Calculated properties

## Hf3Ta2NbC6 (P3m1), Ti substituting for Hf (site 2 of 3), 1 in 9
PET-OMAD-S (machine-learned potential) results
substitution energy: 0.32 eV

## SrZn2 (P6/mmm), Ga substituting for Zn, 1 in 24
PET-OMat-S (machine-learned potential) results
substitution energy: -0.26 eV